Simulation summary

We ran r2SCAN on ErAgSi in P-62m and found that its wavelength (dip in reflectance) is 570 nm and its reflectance (dip in reflectance) is 45 %.

When ZrTiAsP in P6_3mc, No. 186 is calculated with r2SCAN, the states at the Fermi level per eV per atom of its element (Zr 4d) is 0.44, the states at the Fermi level per eV per atom of its element (Ti 3d) is 0.70, the states at the Fermi level per eV per atom of its element (As 4s) is 0.005, the states at the Fermi level per eV per atom of its element (As 4p) is 0.042 and the states at the Fermi level per eV per atom of its element (P 3p) is 0.029.

We ran r²SCAN+rVV10 shifted to the HSE06 gap on Tl4HoTm3S8 in R-3m, No. 166 (remark: 4f levels left out) and found that its calculated onset above band gap is 1.48 eV, its onset of direct absorption at 10 per μm is 3.73 eV, its direct absorption at 589 nm is 0.00 per μm and its efficiency of an ideal solar cell 0.5 μm thick by direct absorption is 1.1 %.

We ran r²SCAN+rVV10 on C26H32N2NiO2S4 in P-1 and found that its mean Bader charge (N) is -1.09 e, its mean Bader charge (H) is 0.03 e, its mean Bader charge (Ni) is 0.58 e, its mean Bader charge (C) is 0.11 e, its mean Bader charge (O) is -1.14 e and its mean Bader charge (S) is 0.01 e.

When TiCuSn in P6_3mc, No. 186 is calculated with r2SCAN (remark: metallic, and in good metals electrons carry most of the heat), the electronic thermal conductivity by Wiedemann Franz at 300 K is 16 W/(m K), the bulk over shear modulus is 1.85, the longitudinal sound speed is 4.85 km/s, the transverse sound speed is 2.72 km/s, the mean sound speed is 3.02 km/s, the Debye temperature is 352 K and the minimum lattice thermal conductivity is 0.87 W/(m K).

We ran r²SCAN+rVV10 shifted to the HSE06 gap on Tl5PaS5 in C2/m and found that its refractive index at 589 nm (at 24° from a) is 3.15, its refractive index at 589 nm (along b) is 3.36 and its refractive index at 589 nm (at 49° from c) is 3.41.

When Tl2TaBr4Cl2 in C2/m, No. 12 is calculated with r²SCAN+rVV10, the volume is 29.1 Å³/atom.

We ran r2SCAN on Ca3(BH4)3(BO3) in Cmc2_1, No. 36 and found that its electron mass (along c) is 0.71 m_e, its electron mass (along a) is 0.95 m_e and its electron mass (along b) is 1.5 m_e.

When YSc3Rh4 in R-3m is calculated with r2SCAN, the electrons per atom (filled shells, Y 4d) is 2.1, the band centre from the Fermi level (filled shells, Y 4d) is -2.88 eV, the electrons per atom (filled shells, Sc 3d) is 1.7, the band centre from the Fermi level (filled shells, Sc 3d) is -2.64 eV, the electrons per atom (filled shells, Rh 4d) is 8.4 and the band centre from the Fermi level (filled shells, Rh 4d) is -2.84 eV.

When Mg3ScS4 in I4/mmm, No. 139 is calculated with r2SCAN, the volume is 17.8 Å³/atom.

When Zr3Cu4Zn4 in C2/m is calculated with r2SCAN, the reflectance (450 nm) is 47 %, the reflectance (550 nm) is 51 %, the reflectance (633 nm) is 54 % and the reflectance (650 nm) is 54 %.

We ran r²SCAN+rVV10 on Tl3VSe2S2 in Fmm2, No. 42 and found that its calculated least direct gap with spin-orbit coupling is 1.50 eV.

When C4H12F2Ga2N2O8P2 in P-1, No. 2 is calculated with r²SCAN+rVV10, the hole mass (along b) is 3.0 m_e and the hole mass (at 3° from a) is 32 m_e.

When V5MoRu2 in I4/mmm, No. 139 is calculated with r2SCAN, the width of hyperbolic range is 0.00 eV and the mean interband ε2 from 800 to 2500 nm is 56.

When Mn2Zr3S8 in C2/m, No. 12 is calculated with HSE06, the calculated least direct gap is 1.32 eV.

When Fe2Pd9Cu in P4/mmm, No. 123 is calculated with r2SCAN, the electrons per atom (filled shells, Fe 3d) is 6.3, the band centre from the Fermi level (filled shells, Fe 3d) is -4.04 eV, the electrons per atom (filled shells, Pd 4d) is 9.3, the band centre from the Fermi level (filled shells, Pd 4d) is -2.87 eV, the electrons per atom (filled shells, Cu 3d) is 9.8 and the band centre from the Fermi level (filled shells, Cu 3d) is -2.12 eV.